Within DFT-r2SCAN, TeO3 (P6322) is found to have an elastic tensor component C$_{11}$ of 264 GPa, an elastic tensor component C$_{12}$ of 86.9 GPa, an elastic tensor component C$_{13}$ of 104 GPa, an elastic tensor component C$_{33}$ of 349 GPa and an elastic tensor component C$_{44}$ of 166 GPa.